Calculated properties

- K2 Pm1 S4 Y1 (P2/m, #10): r2SCAN+rVV10 energy separation between the two highest valence bands 0.00 eV
- half-Heusler LiZnSb: r²SCAN energy separation between the two highest valence bands 0.00 eV
- C₆H₂₄I₂N₄O₂ (P2₁/c, #14): r2SCAN+rVV10 energy separation between the two highest valence bands 0.00 eV
- C₁₂H₁₂F₄O₈Zn (P1̄, #2): r2SCAN+rVV10 energy separation between the two highest valence bands 0.17 eV
- Cd1 Cl6 Li1 Y1 (P3̄1c, #163): r2SCAN+rVV10 energy separation between the two highest valence bands 0.00 eV
- C₁₅H₁₉N (P1̄, #2): r2SCAN+rVV10 energy separation between the two highest valence bands 0.00 eV
- CsNd2Ag3Te5 (Cmcm): r2SCAN+rVV10 energy separation between the two highest valence bands 0.07 eV
- Ac2 Bi1 Na3 S6 (C2/m, #12): r2SCAN+rVV10 energy separation between the two highest valence bands 0.30 eV
- F2 Sr1 (P6̄2m, #189): r²SCAN energy separation between the two highest valence bands 0.00 eV
- Hg3ZnCl8 (R-3m): r2SCAN+rVV10 energy separation between the two highest valence bands 0.00 eV
- Bi2 Cs5 Cu1 (R3̄m, #166): r2SCAN+rVV10 energy separation between the two highest valence bands 0.22 eV
- O8 Sn3 Sr2 (C2/m, #12): r²SCAN energy separation between the two highest valence bands 0.06 eV
- Ca1 Cd1 Cl2 H2 O2 (P3m1, #156): r2SCAN+rVV10 energy separation between the two highest valence bands 0.00 eV
- Br2 Cd1 Cl2 Na2 (Cmmm, #65): r2SCAN+rVV10 energy separation between the two highest valence bands 0.47 eV
- Cu2HfTe2Se (C2/m): r²SCAN energy separation between the two highest valence bands 0.44 eV
- C₁₈H₂₆ (P1̄, #2): r2SCAN+rVV10 energy separation between the two highest valence bands 0.52 eV
- C₉H₁₁ClN₆O₂ (P2₁, #4): r2SCAN+rVV10 energy separation between the two highest valence bands 0.00 eV
- Cu1 Ga1 S1 Se1 (Cc, #9): r²SCAN energy separation between the two highest valence bands 0.07 eV
- C₅H₁₂CdCl₃N (Cc, #9): r2SCAN+rVV10 energy separation between the two highest valence bands 0.00 eV
- Be1 Mg1 Se2 (I4̄2d, #122): r²SCAN energy separation between the two highest valence bands 0.00 eV
- Br2 Hg1 K2 N2 O12 (Pnnm, #58): r²SCAN energy separation between the two highest valence bands 0.00 eV
- Rb1 S2 Sb1 (P1̄, #2): r2SCAN+rVV10 energy separation between the two highest valence bands 0.02 eV
- Ba1 F6 Hg1 Zn1 (P312, #149): r²SCAN energy separation between the two highest valence bands 0.00 eV
- Ga2 O14 P4 Sr1 (P1̄, #2): r²SCAN energy separation between the two highest valence bands 0.00 eV
- chalcopyrite Ga2AsP (I-42d): r²SCAN energy separation between the two highest valence bands 0.00 eV
- K1 Se2 Sm1 (R3̄m, #166): r2SCAN+rVV10 energy separation between the two highest valence bands 0.00 eV
- B2 Bi2 O7 Zn1 (Pba2, #32): r²SCAN energy separation between the two highest valence bands 0.00 eV
- H4 Hg1 P2 (Cc, #9): r²SCAN energy separation between the two highest valence bands 0.05 eV
- B1 Li2 Na1 O8 P2 (P1̄, #2): r²SCAN energy separation between the two highest valence bands 0.00 eV
- C₃₀H₂₀Cl₂ (P1̄, #2): r2SCAN+rVV10 energy separation between the two highest valence bands 0.76 eV
- Ca1 Cs1 Ga1 S3 (Cmcm, #63): r2SCAN+rVV10 energy separation between the two highest valence bands 0.00 eV
- O3 Sc1 Y1 (R3̄, #148): r²SCAN energy separation between the two highest valence bands 0.01 eV